Calculated properties

Calculations on a surface Zn atom (bonded to 2 O and F, and to F of the adsorbate; 2.7 Å below the adsorbate-free surface's top heavy atom) beside reacted F2 (split into 2 × F (on Zn)) on fluorinated wurtzite ZnO(10-10) with 11.9 F per nm² (surface coverage 0.75 nm⁻²) with PBEsol ΔSCF on r2SCAN+rVV10 geometries (remark: its lab check passed, but had no case like this; the surface is metastable, as it has a lower form; its calibration, in a metal, may not carry over; other products may be lower) yield a BE(Zn 2p3/2) relative to E_vac of the surface prior to adsorption (single-line experimental calibration) of 1028.46 eV.